{"formula": "bare Ti(0001) surface", "case": "surface Ti atom (bonded to 9 Ti, and to 2 N of the adsorbate; 0.2 Å above the adsorbate-free surface's top heavy atom) beside the adsorbed product of the step N2H4 → NHNH2* + H* (N2H4 dissociates at a bond to H), θ = 0.84 nm⁻²", "xc": "r2SCAN+rVV10", "remark": "the product may have lower forms", "shortest bond length Ti-Ti [Å]": 2.85, "longest bond length Ti-Ti [Å]": 3.01, "shortest bond length Ti-N (to the adsorbate) [Å]": 2.17, "longest bond length Ti-N (to the adsorbate) [Å]": 2.52}